Calculated properties

orthorhombic Sm3ZnO (samarium zinc oxide) (No. 63); r2SCAN meta-GGA; spread of the SC gap Δ(k) over the FS (r2SCAN, incl. any SOC correction) 46 %; London magnetic penetration depth of the defect-free crystal (r2SCAN plus any SOC correction) 92 nm; clean-limit coherence length (r2SCAN, with any SOC correction) 211 nm; electron–phonon coupling constant times mean square phonon energy (r2SCAN, including any spin–orbit correction) 112 meV²; Allen-Dynes logarithmic average frequency ω_ln (r2SCAN, any SOC correction included) 10.6 meV
monoclinic RbBiO2 (rubidium bismuth oxide) (No. 15); r2SCAN meta-GGA; crystallographic density D_x 6.29 g/cm3
monoclinic TlV3O8 (thallium vanadium oxide) (No. 11); r2SCAN meta-GGA; enthalpy of formation -2.34 eV/atom
tetragonal YCu2Ge2 (yttrium copper germanide) (No. 139), (112) surface plane; r2SCAN meta-GGA; E_vac − E_F 4.35 eV